Simulation summary

Crystal, Symmetry, Case, Method, Remark, Result
Hf2Pt2GaBi, I-42d, "(110)-oriented surface, 8.9 Å film", DFT (PBEsol), -, E_surf 1.73 J/m2
Ca2AgIn8, P4/mmm, "neutral indium monovacancy (V_In) (site 2 of 3), 33-atom cell, from the pure elements", DFT (PBEsol), -, formation enthalpy 0.96 eV
Rh5Ni4, I4/mmm, "(101)-oriented surface, 9.9 Å film", DFT (r2SCAN), -, mean nearest-neighbour (NN) spacing 2.510 Å; z_max − z_min of the slab's atomic positions 8.665 Å; minimum distance between any two atoms 2.437 Å
In2Ga2S3Se, R3m, "neutral sulfur on the indium site (S_In) (site 2 of 2), 32-atom cell, from the pure elements", r²SCAN+D3(BJ), -, formation enthalpy 2.74 eV
Ni3O4, Cmmm, "neutral Ni vacancy (site 2 of 2), 28-atom cell", DFT (PBEsol), doubtful, density of states N(E) averaged over approximately E_F ± 0.4 eV 0.434 states/eV per atom; total magnetic moment per cell 0.021 μ_B; max. atomic spin moment m_s 1.212 μ_B
Y2LuScO6, P2_1/c, "(001)-oriented surface, 8.6 Å film", hybrid DFT (HSE06), -, calculated bandgap energy 4.30 eV
Zr3TiWSi3, P-6c2, "neutral Si interstitial, 32-atom cell, from the pure elements", DFT (r2SCAN), -, formation enthalpy 0.39 eV
Al7P4As2Sb, R3m, "neutral As-on-Al antisite (site 7 of 7), 56-atom cell", hybrid DFT (HSE06), -, calculated widest gap in the density of states around E_F 0.321 eV; calculated HOMO-LUMO gap 0.321 eV
SnGe2Te3, Cm, "neutral tellurium monovacancy (V_Te) (site 1 of 6), 36-atom cell, from the pure elements", DFT (PBEsol), -, formation enthalpy 1.68 eV
alpha-tin(II) oxide, P4/nmm, "antimony replacing tin (Sb_Sn), 25% Sb", DFT-LDA, -, density of states N(E) averaged over approximately E_F ± 0.4 eV 0.227 states/eV per atom
L12 Fe3Ga, Pm-3m, "platinum replacing iron (Pt_Fe), 4.17% Pt", DFT (PBEsol), -, density of states N(E) averaged over approximately E_F ± 0.4 eV 0.681 states/eV per atom; electron spin polarization in an energy window around E_F -25.77 %; total magnetic moment per cell 53.53 μ_B; max. atomic spin moment m_s 2.427 μ_B
InAlN2, Pna2_1, "(100)-oriented surface, 8.6 Å film", HSE12s, doubtful: it includes the strain energy of another functional's geometry, E_surf 1.82 J/m2
Rb2ZnAsH, P21/m, "Al substituting for Zn, 1 in 6", DFT (PBEsol), -, total magnetic moment per cell 1 μ_B; max. atomic spin moment m_s 0.045 μ_B
CoC4N2H4Cl2, -, "neutral carbon monovacancy (V_C) in a sheet, 26-atom cell", PBEsol+SOC, -, total magnetic moment per cell 5.998 μ_B; max. atomic spin moment m_s 2.506 μ_B; max. abs. orbital moment on a single atom 0.240 μ_B
InSn2Te3, P-3m1, "(11-20)-oriented surface, 4.4 Å film", DFT (r2SCAN), -, density of states N(E) averaged over approximately E_F ± 0.2 eV 0.385 states/eV per atom
RuCoCu2Al5, Imm2, "(010)-oriented surface, 12.3 Å film", DFT (r2SCAN), doubtful, E_vac − E_F 4.34 eV
Sc2PTe2, R-3m, "2D slab, 3 layers", vdW-DF-C09, -, density of states N(E) averaged over approximately E_F ± 0.2 eV 0.510 states/eV per atom
silver bismuth ditelluride (AgBiTe2), R-3m, "phosphorus replacing tellurium (P_Te), 1 in 14", DFT (r2SCAN), -, lattice constant a 4.369 Å; unit-cell parameter c 21.05 Å; average bond length at the dopant site (6 nearest neighbors) 2.778 Å; lattice volume change on a per-atom basis -2.080 %
TiCoPdGa, F-43m, "nickel replacing cobalt (Ni_Co), 1 in 8", r²SCAN+rVV10, -, density of states N(E) averaged over approximately E_F ± 0.4 eV 0.414 states/eV per atom; electron spin polarization in an energy window around E_F 28.19 %; total magnetic moment per cell 12.07 μ_B; max. atomic spin moment m_s 1.631 μ_B
Ca3MgAg2, P4/mmm, "(110) surface, 10.3 Å film", DFT (PBEsol), -, density of states N(E) averaged over approximately E_F ± 0.2 eV 0.817 states/eV per atom
MoPtPdNi, P4mm, "(110) surface, 5.7 Å film", hybrid DFT (HSE06), -, calculated bandgap energy 0.00 eV
MnAgZn, P4/nmm, "neutral interstitial carbon (C_i), 24-atom cell", vdW-DF2, doubtful, density of states N(E) averaged over approximately E_F ± 0.4 eV 0.510 states/eV per atom; electron spin polarization in an energy window around E_F -2.96 %; total magnetic moment per cell 0.672 μ_B; max. atomic spin moment m_s 2.464 μ_B
Fr2SiCl6, Fm-3m, "selenium replacing chlorine (Se_Cl), 1 in 24", hybrid DFT (HSE06), "doubtful: the run may have ended in a false, metastable or unconverged electronic or spin state", calculated widest gap in the density of states around E_F 2.715 eV; calculated HOMO-LUMO gap 0.000 eV
BeZn2SeTe2, P3m1, "(11-20)-oriented surface, 8.2 Å film", HISS, -, E_vac − E_VBM 6.28 eV